Calculated properties

compound	system	method	remark	result
amorphous form of AlF$_{3}$	reaction Al* + NH3(g) → Al(NH3)* at a top Al atom (originally bonded to 5 F), surface unit cell of 1.39 nm²	ωB97M-V//r2SCAN+rVV10	not checked against measurements; a state may be metastable; one site of one small amorphous model	reaction energy of the ligand's uptake -1.29 eV
dimerized Ge(100)-(2×1) with one terminal Ge-H bond per dimer atom	etch step (*Ge)2(*GeH)GeH + HCl(g) → (*Ge)2GeHCl + *GeH2 (HCl breaking the Ge-Ge dimer bond), 1.28 nm² supercell	HSE06-D3(BJ)//r2SCAN+rVV10 with a ωB97M-V cluster correction	not checked against measurements	adsorption energy before reaction (negative if bound) -0.21 eV